First-principles data

| Compound | Space group | System | Method | Remark | Calculated band gap [eV] |
|---|---|---|---|---|---|
| Ge2CO2 | No. 119 | - | LDA | - | 1.54 |
| Ru4Ge3Sn | No. 146 | - | PBEsol | doubtful: the gap is so narrow that the bands may be crossed or inverted | 0.06 |
| Ca4BiSbO | No. 107 | - | MS2 | - | 1.03 |
| TiSnS4 | P-3m1 | - | PBE+D3(BJ) | - | 0.25 |
| Zr3HfO8 | No. 121 | - | PBEsol | - | 4.13 |
| LaMnGa2 | No. 123 | +1.2% biaxial strain in the (001) plane | PBE | - | 0.00 |
| InSb3Te6 | - | nanosheet | BLYP | - | 0.29 |
| GaAlSb2 | No. 26 | +3.6% shear strain between [100] and [010] | HSE06@PBE | - | 0.84 |